Calculated properties

hafnium cobalt silicide (Hf4CoSi) (I422) by MACE-MPA-0 (machine-learned potential) → lowest optical phonon at the zone centre (negative if imaginary) 68.15 cm⁻¹
In2GaAlP4 (Amm2) by r2SCAN → lowest optical phonon at the zone centre (negative if imaginary) 58.67 cm⁻¹, mean lattice thermal conductivity at 300 K 37.36 W/(m K), mean lattice thermal conductivity at 300 K with a single isotope of each element 37.78 W/(m K)